Calculated properties

## Cu2AgMg3 (space group P-3m1, #164)
DFT (PBEsol) results
in-plane ρλ product: 8.551 10⁻¹⁶ Ω m²
ρ × λ parallel to the c axis: 8.636 10⁻¹⁶ Ω m²
polycrystalline Poisson's ratio ν (Hill average): 0.310
polycrystalline longitudinal sound velocity: 4.725 km/s
transverse wave speed cT in a polycrystalline solid: 2.481 km/s
Debye characteristic temperature from elastic data: 328.0 K

## ZrTiC (space group P3m1, #156)
DFT (PBEsol) results
in-plane ρλ product: 13.46 10⁻¹⁶ Ω m²
ρ × λ parallel to the c axis: 31.26 10⁻¹⁶ Ω m²

## AuV2C (space group R-3m, #166)
DFT (r2SCAN) results
in-plane ρλ product: 9.207 10⁻¹⁶ Ω m²
ρ × λ parallel to the c axis: 19.59 10⁻¹⁶ Ω m²

## SnCa4As (space group P4/mmm, #123)
DFT (PBEsol) results
in-plane ρλ product: 36.57 10⁻¹⁶ Ω m²
ρ × λ parallel to the c axis: 27.30 10⁻¹⁶ Ω m²
polycrystalline Poisson's ratio ν (Hill average): 0.257
polycrystalline longitudinal sound velocity: 4.594 km/s
transverse wave speed cT in a polycrystalline solid: 2.627 km/s
Debye characteristic temperature from elastic data: 276.5 K

## NiCu2In (space group P4/mmm)
DFT (r2SCAN) results
in-plane ρλ product: 7.663 10⁻¹⁶ Ω m²
ρ × λ parallel to the c axis: 8.677 10⁻¹⁶ Ω m²

## eta-Ti3N2
DFT (PBEsol) results
in-plane ρλ product: 24.25 10⁻¹⁶ Ω m²
ρ × λ parallel to the c axis: 18.78 10⁻¹⁶ Ω m²
polycrystalline Poisson's ratio ν (Hill average): 0.300
polycrystalline longitudinal sound velocity: 8.154 km/s
transverse wave speed cT in a polycrystalline solid: 4.355 km/s
Debye characteristic temperature from elastic data: 652.5 K

## Ta3V (space group P4/mmm, #123), on the lattice of VW3
DFT (r2SCAN) results
in-plane ρλ product: 3.904 10⁻¹⁶ Ω m²
ρ × λ parallel to the c axis: 3.740 10⁻¹⁶ Ω m²

## SnCuHf (space group P4/nmm, #129)
DFT (PBEsol) results
in-plane ρλ product: 15.35 10⁻¹⁶ Ω m²
ρ × λ parallel to the c axis: 15.89 10⁻¹⁶ Ω m²
polycrystalline Poisson's ratio ν (Hill average): 0.344
polycrystalline longitudinal sound velocity: 4.147 km/s
transverse wave speed cT in a polycrystalline solid: 2.022 km/s
Debye characteristic temperature from elastic data: 257.0 K

## MoAuAl (space group I4mm), on the lattice of NbAuAl
DFT (PBEsol) results
in-plane ρλ product: 8.392 10⁻¹⁶ Ω m²
ρ × λ parallel to the c axis: 22.80 10⁻¹⁶ Ω m²

## Nb2MoCN2 (space group I4/mmm, #139)
DFT (PBEsol) results
in-plane ρλ product: 4.939 10⁻¹⁶ Ω m²
ρ × λ parallel to the c axis: 7.927 10⁻¹⁶ Ω m²
polycrystalline Poisson's ratio ν (Hill average): 0.292
polycrystalline longitudinal sound velocity: 7.835 km/s
transverse wave speed cT in a polycrystalline solid: 4.248 km/s
Debye characteristic temperature from elastic data: 645.4 K

## PdNbGe (space group P-6m2, #187), on the lattice of HfPdGe
DFT (PBEsol) results
in-plane ρλ product: 14.42 10⁻¹⁶ Ω m²
ρ × λ parallel to the c axis: 10.19 10⁻¹⁶ Ω m²

## CuW (space group P4/mmm, #123)
r2SCAN+rVV10 results
in-plane ρλ product: 6.719 10⁻¹⁶ Ω m²
ρ × λ parallel to the c axis: 10.40 10⁻¹⁶ Ω m²

## Ru3NbTaTi (space group P4mm, #99)
DFT (PBEsol) results
in-plane ρλ product: 9.870 10⁻¹⁶ Ω m²
ρ × λ parallel to the c axis: 7.772 10⁻¹⁶ Ω m²
polycrystalline Poisson's ratio ν (Hill average): 0.332
polycrystalline longitudinal sound velocity: 5.656 km/s
transverse wave speed cT in a polycrystalline solid: 2.835 km/s
Debye characteristic temperature from elastic data: 383.4 K

## La2PSe (space group P4/mmm, #123), on the lattice of La2AsSe
DFT (PBEsol) results
in-plane ρλ product: 20.14 10⁻¹⁶ Ω m²
ρ × λ parallel to the c axis: 20.27 10⁻¹⁶ Ω m²

## Cu2Rh (space group P-3m1, #164)
optB88-vdW results
in-plane ρλ product: 6.679 10⁻¹⁶ Ω m²
ρ × λ parallel to the c axis: 8.375 10⁻¹⁶ Ω m²

## InLi2 (space group I4/mmm, #139)
DFT (r2SCAN) results
in-plane ρλ product: 9.331 10⁻¹⁶ Ω m²
ρ × λ parallel to the c axis: 36.67 10⁻¹⁶ Ω m²

## Zr2HfCN2 (space group I4mm, #107)
DFT (PBEsol) results
in-plane ρλ product: 8.616 10⁻¹⁶ Ω m²
ρ × λ parallel to the c axis: 17.61 10⁻¹⁶ Ω m²
polycrystalline Poisson's ratio ν (Hill average): 0.220
polycrystalline longitudinal sound velocity: 7.371 km/s
transverse wave speed cT in a polycrystalline solid: 4.415 km/s
Debye characteristic temperature from elastic data: 635.7 K

## GaHf2N (space group R3m, #160), at 2.5 GPa
DFT (PBEsol) results
in-plane ρλ product: 13.78 10⁻¹⁶ Ω m²
ρ × λ parallel to the c axis: 23.00 10⁻¹⁶ Ω m²

## PdPtAgTa (space group I-4m2, #119), on the lattice of TaRhPtPd
DFT (r2SCAN) results
in-plane ρλ product: 8.616 10⁻¹⁶ Ω m²
ρ × λ parallel to the c axis: 18.53 10⁻¹⁶ Ω m²

## Zr2ScZn (space group P4mm, #99)
DFT (r2SCAN) results
in-plane ρλ product: 16.45 10⁻¹⁶ Ω m²

## Ir2Pt (space group P-3m1, #164)
DFT (r2SCAN) results
in-plane ρλ product: 4.350 10⁻¹⁶ Ω m²
ρ × λ parallel to the c axis: 5.142 10⁻¹⁶ Ω m²

## AlInTi2C (space group P4/mmm, #123)
DFT (PBEsol) results
in-plane ρλ product: 12.89 10⁻¹⁶ Ω m²
ρ × λ parallel to the c axis: 11.82 10⁻¹⁶ Ω m²
polycrystalline Poisson's ratio ν (Hill average): 0.270
polycrystalline longitudinal sound velocity: 6.647 km/s
transverse wave speed cT in a polycrystalline solid: 3.731 km/s
Debye characteristic temperature from elastic data: 506.9 K

## TiRu2P2 (space group I4/mmm)
DFT (PBEsol) results
in-plane ρλ product: 14.48 10⁻¹⁶ Ω m²
ρ × λ parallel to the c axis: 9.255 10⁻¹⁶ Ω m²
polycrystalline Poisson's ratio ν (Hill average): 0.355
polycrystalline longitudinal sound velocity: 6.596 km/s
transverse wave speed cT in a polycrystalline solid: 3.125 km/s
Debye characteristic temperature from elastic data: 435.1 K

## PtNb2 (space group I4/mcm, #140)
DFT (PBEsol) results
in-plane ρλ product: 13.47 10⁻¹⁶ Ω m²
ρ × λ parallel to the c axis: 11.70 10⁻¹⁶ Ω m²
polycrystalline Poisson's ratio ν (Hill average): 0.325
polycrystalline longitudinal sound velocity: 5.354 km/s
transverse wave speed cT in a polycrystalline solid: 2.728 km/s
Debye characteristic temperature from elastic data: 351.6 K

## Sn2Hf (space group I4/mmm, #139)
DFT (PBEsol) results
in-plane ρλ product: 9.689 10⁻¹⁶ Ω m²
ρ × λ parallel to the c axis: 10.29 10⁻¹⁶ Ω m²

## ZnTi5 (space group P4/mmm, #123)
DFT (PBEsol) results
in-plane ρλ product: 7.384 10⁻¹⁶ Ω m²
ρ × λ parallel to the c axis: 14.21 10⁻¹⁶ Ω m²
polycrystalline Poisson's ratio ν (Hill average): 0.344
polycrystalline longitudinal sound velocity: 5.673 km/s
transverse wave speed cT in a polycrystalline solid: 2.768 km/s
Debye characteristic temperature from elastic data: 366.3 K

## fluorite-type nickel disilicide, +2% biaxial strain in the (001) plane, other dimensions held
DFT-LDA results
in-plane ρλ product: 11.87 10⁻¹⁶ Ω m²
ρ × λ parallel to the c axis: 12.67 10⁻¹⁶ Ω m²
E_strain: 10.68 meV/atom
half-trace of the in-plane stress tensor (compression negative): 6.396 GPa

## Y3Ag2Al (space group P-3m1)
DFT (PBEsol) results
in-plane ρλ product: 22.86 10⁻¹⁶ Ω m²
ρ × λ parallel to the c axis: 37.62 10⁻¹⁶ Ω m²
polycrystalline Poisson's ratio ν (Hill average): 0.331
polycrystalline longitudinal sound velocity: 4.239 km/s
transverse wave speed cT in a polycrystalline solid: 2.130 km/s
Debye characteristic temperature from elastic data: 249.9 K

## CuAu (space group P-6m2, #187)
DFT (r2SCAN) results
in-plane ρλ product: 8.160 10⁻¹⁶ Ω m²
ρ × λ parallel to the c axis: 8.297 10⁻¹⁶ Ω m²

## NiCaSi2 (space group R3m, #160)
DFT (r2SCAN) results
in-plane ρλ product: 16.93 10⁻¹⁶ Ω m²
ρ × λ parallel to the c axis: 40.99 10⁻¹⁶ Ω m²

## MoTaNb4 (space group P-3m1, #164)
DFT (PBEsol) results
in-plane ρλ product: 5.584 10⁻¹⁶ Ω m²
ρ × λ parallel to the c axis: 5.309 10⁻¹⁶ Ω m²
polycrystalline Poisson's ratio ν (Hill average): 0.406
polycrystalline longitudinal sound velocity: 4.916 km/s
transverse wave speed cT in a polycrystalline solid: 1.955 km/s
Debye characteristic temperature from elastic data: 255.9 K

## molybdenum, -1.5% uniaxial strain along [001]
DFT-LDA results
in-plane ρλ product: 5.965 10⁻¹⁶ Ω m²
ρ × λ parallel to the c axis: 5.818 10⁻¹⁶ Ω m²